Simulation summary

With DFT-PBEsol, we obtain for Hf2TiC3 [No. 71] a ρ of 10.61 g/cm³, a mean distance to the closest neighbouring atom of 2.235 Å, an a-axis lattice constant of 3.192 Å, a b of 4.521 Å, a lattice parameter c of 9.563 Å and an average distance from the Hf site to its 6 nearest neighbors of 2.270 Å.
Calculations on strontium dichloride (SrCl2) [No. 58] with DFT-PBEsol yield a ρ of 2.700 g/cm³, a mean distance to the closest neighbouring atom of 2.868 Å, an a-axis lattice constant of 6.613 Å, a lattice parameter c of 4.436 Å and an average distance from the Sr site to its 6 nearest neighbors of 2.871 Å. Measurements on SrCl2 (Fm-3m) find a density of 3.05 g/cm³ (given as specific gravity).
With DFT-PBEsol, we obtain for ordered ZnSe0.75S0.25 [No. 215] a ρ of 5.102 g/cm³, a mean distance to the closest neighbouring atom of 2.379 Å, an a-axis lattice constant of 5.568 Å, an average nearest-neighbor distance around Se (CN = 4) of 2.434 Å and an average nearest-neighbor distance around S (CN = 4) of 2.346 Å.
Calculations on B1 titanium monocarbide (biaxially strained by -1.2% in the (001) plane) with DFT-PBEsol yield a ρ of 5.120 g/cm³, a mean distance to the closest neighbouring atom of 2.121 Å, a shortest C nearest-neighbour distance of 2.121 Å, a longest C bond length in the first coordination shell of 2.159 Å and an out-of-plane strain normal to (001) of 0.560 %. Experimentally, unstrained TiC (Fm-3m) has a density of 4.9 g/cm³ (fibre).
Calculations on Ir2RhPt [No. 99] with DFT-PBEsol yield a ρ of 20.00 g/cm³, a mean distance to the closest neighbouring atom of 2.681 Å, an a-axis lattice constant of 2.712 Å, a lattice parameter c of 7.700 Å and an average distance from the Ir site to its 12 nearest neighbors of 2.700 Å.
With DFT-PBEsol, we obtain for Ru2GeHf [No. 123] a ρ of 12.54 g/cm³, a mean distance to the closest neighbouring atom of 2.668 Å, an a-axis lattice constant of 3.147 Å, a lattice parameter c of 6.060 Å and an average distance from the Hf site to its 8 nearest neighbors of 2.744 Å.
Calculations on titanium(IV) selenide (TiSe2) [No. 60] with DFT-r2SCAN yield a ρ of 5.150 g/cm³, a mean distance to the closest neighbouring atom of 2.469 Å, an a-axis lattice constant of 5.726 Å, a b of 7.380 Å, a lattice parameter c of 6.280 Å and an average distance from the Se site to its 3 nearest neighbors of 2.558 Å. Measurements on TiSe2 (hexagonal, P-3m1) find a density of 5.26 g/cm³.
With DFT-PBEsol, we obtain for TiNbCu2 [No. 47] a ρ of 7.913 g/cm³, a mean distance to the closest neighbouring atom of 2.651 Å, an a-axis lattice constant of 2.723 Å, a b of 3.853 Å, a lattice parameter c of 5.357 Å and an average distance from the Nb site to its 12 nearest neighbors of 2.718 Å.